| Crystal | Space group | Functional | E<sub>f</sub> [eV per atom] |
|---|---|---|---|
| BaMnS3 | C2/c | DFT-r2SCAN | -1.48 |